Calculations on a (11$\bar{2}$0)-oriented surface of trigonal Mg$_{2}$LaAs$_{2}$ (P$\bar{3}$m1) (10.9 Å film) with HSE (remark: doubtful: it includes the strain energy of another functional's geometry) yield a γ$_{surf}$ of 0.90 J/m2.
With mBEEF, we obtain for a (110)-oriented surface of tetragonal Ti$_{2}$MoAu (P4/mmm) (9.1 Å film) (remark: doubtful: it includes the strain energy of another functional's geometry) a γ$_{surf}$ of 1.94 J/m2.
Calculations on a (110)-oriented surface of tetragonal TiRu$_{3}$Al$_{2}$ (P4/mmm) (8.5 Å film) with r²SCAN yield a γ$_{surf}$ of 2.53 J/m2.
Calculations on a (110)-oriented surface of tetragonal Sc$_{3}$BC$_{3}$ (P4/mmm) (4.7 Å film) with GGA-PBEsol yield a γ$_{surf}$ of 1.30 J/m2.
Calculations on a (101)-oriented surface of tetragonal Mo$_{4}$BSi (P4/mcc) (3.7 Å film) with DFT-LDA (remark: doubtful: it includes the strain energy of another functional's geometry) yield a γ$_{surf}$ of 2.98 J/m2.
Calculations on the (10-10) surface of CeSn (P63/mmc) (15.1 Å film) with BEEF-vdW (remark: doubtful: it includes the strain energy of another functional's geometry) yield a γ$_{surf}$ of 0.75 J/m2.
Calculations on a (100)-oriented surface of tetragonal RbLiSe (P4/nmm) (16.0 Å film) with GGA-PBEsol yield a γ$_{surf}$ of 0.38 J/m2.
Calculations on a (11$\bar{2}$0)-oriented surface of rhombohedral Ba$_{2}$Pd$_{6}$AlSb (R$\bar{3}$m) (13.7 Å film) with SevenNet-0 (machine-learned potential) (remark: doubtful: the cells may differ in a second way, such as a distortion that only some of them made, so their differences needn't come from the stated change) yield a γ$_{surf}$ of 0.65 J/m2.
With r²SCAN+SOC, we obtain for a (100)-oriented surface of tetragonal CsCuF$_{3}$ (I4/mcm) (9.7 Å film) (remark: doubtful: it includes the strain energy of another functional's geometry) a γ$_{surf}$ of 0.29 J/m2.
Calculations on a (111)-oriented surface of cubic Ti$_{6}$Ga$_{2}$O (Fm$\bar{3}$m) (4.6 Å film) with r²SCAN yield a γ$_{surf}$ of 2.28 J/m2.
With r²SCAN+D3(BJ)-ATM, we obtain for a (10$\bar{1}$0)-oriented surface of trigonal Ti$_{6}$N$_{2}$O (P$\bar{3}$1m) (8.9 Å film) a γ$_{surf}$ of 3.11 J/m2.
Calculations on a (001)-oriented surface of orthorhombic Zr$_{2}$TiRh$_{3}$ (Immm) (21.9 Å film) with GGA-PBEsol yield a γ$_{surf}$ of 1.69 J/m2.